With DFT (r2SCAN), we obtain for an O atom (bonded to 1 In and 3 Zn; 2.99 Å from the defect) at an O vacancy holding one H (charge -1; as H on metal; the missing O was bonded to 1 In, 1 Ga and 1 Zn; nearest metals Ga at 2.0 Å, In at 2.1 Å, Zn at 2.4 Å, In at 3.2 Å and Zn at 3.5 Å) in amorphous In-Ga-Zn-O (In:Ga:Zn = 1:1:4) (remark: such values missed their lab check; a learned potential made the glass; it may ionize in a larger cell; metals trap two of the electrons, and in HSE06 such forms are almost never as stable as charge +1) an oxygen-17 quadrupolar coupling C_Q of -2.80 MHz and an asymmetry η<sub>Q</sub> of the quadrupole coupling tensor of 0.75.